Computed values

compound	symmetry	system	functional	result	observed
Pb2SiC	Pmm2	-	DFT (PBE)	density 7.719 g/cm³; ⟨dNN⟩ 2.249 Å; a-axis length 3.177 Å; b-axis length 3.584 Å; unit-cell parameter c 8.589 Å; average distance from the Pb site to the atoms in its nearest-neighbour shell 2.838 Å	-
CsCl-type MgSc	-	+2% uniaxial strain along [110]	DFT (r2SCAN)	density 2.443 g/cm³; ⟨dNN⟩ 3.114 Å; smallest first-neighbour distance of scandium 3.114 Å; longest center-to-vertex distance in the Sc coordination polyhedron 3.141 Å; average lateral strain -0.452 %	-
In₃N₂As	I4̄m2	-	DFT (PBE)	density 6.228 g/cm³; ⟨dNN⟩ 2.295 Å; a-axis length 3.831 Å; unit-cell parameter c 16.25 Å; N-site bond length averaged over the 4 nearest neighbours 2.237 Å	-
CdPb3STe3	Pmm2	-	DFT (PBE)	density 5.640 g/cm³; ⟨dNN⟩ 2.864 Å; a-axis length 4.985 Å; b-axis length 9.513 Å; unit-cell parameter c 7.134 Å; Pb-site bond length averaged over the 4 nearest neighbours 3.068 Å	-
Pb₅Se₂Te₃	R3̄m	-	DFT (r2SCAN)	density 8.029 g/cm³; ⟨dNN⟩ 3.180 Å; a-axis length 4.520 Å; unit-cell parameter c 55.30 Å; Pb-site bond length averaged over the 6 nearest neighbours 3.196 Å	-
NbSiC₂	P3m1	-	DFT (PBEsol)	density 4.974 g/cm³; ⟨dNN⟩ 1.962 Å; a-axis length 3.196 Å; unit-cell parameter c 10.94 Å; Nb-site bond length averaged over the 4 nearest neighbours 2.063 Å	-
Tl6Sb5Bi	P-4m2	-	DFT (PBE)	density 7.096 g/cm³; ⟨dNN⟩ 2.952 Å; a-axis length 4.834 Å; unit-cell parameter c 20.47 Å; Tl-site bond length averaged over the 4 nearest neighbours 2.959 Å	-
BaCdOS	Cmcm	-	DFT (r2SCAN)	density 5.676 g/cm³; ⟨dNN⟩ 2.443 Å; a-axis length 4.138 Å; b-axis length 13.33 Å; unit-cell parameter c 6.318 Å; Cd-site bond length averaged over the 2 nearest neighbours 2.194 Å	-
Nb₂GeAs	P6₃/mmc	-	DFT (r2SCAN)	density 7.651 g/cm³; ⟨dNN⟩ 2.593 Å; a-axis length 3.711 Å; unit-cell parameter c 12.13 Å; Ge-site bond length averaged over the 6 nearest neighbours 2.560 Å	-
Hf2SSeTe2	P3m1	P3m1 order with 10% unlike pairs	PBE+D3(BJ)	density 7.779 g/cm³; ⟨dNN⟩ 2.707 Å; a-axis length 3.760 Å; unit-cell parameter c 25.21 Å	-
LiZnP	F-43m	-2% biaxial strain in the (001) plane	DFT (PBE)	density 3.732 g/cm³; ⟨dNN⟩ 2.463 Å; smallest first-neighbour distance of zinc 2.463 Å; longest center-to-vertex distance in the Zn coordination polyhedron 2.463 Å	-
dizirconium silicide	I4/mcm	-	DFT (PBEsol)	density 6.173 g/cm³; ⟨dNN⟩ 2.745 Å; a-axis length 6.559 Å; unit-cell parameter c 5.266 Å; Zr-site bond length averaged over the 15 nearest neighbours 3.186 Å	density = 5.96 g/cm³ (C16 tetragonal), a = 6.612, c = 5.294 Å (CuAl2 type (C16), X-ray diffraction)